Within DFT-PBEsol, ordered Mg0.5Cd0.5SiP2 in I-4, No. 82 is found to have a hole conductivity effective mass (directional harmonic mean) of 0.343 m0, a G_VRH of 36.23 GPa, an E_VRH of 94.35 GPa, a c11 of 121.0 GPa and a c12 of 58.90 GPa.
Within DFT-r2SCAN, ordered Cs0.5Rb1.5S in P-4m2, No. 115 is found to have a hole conductivity effective mass (directional harmonic mean) of 2.365 m0.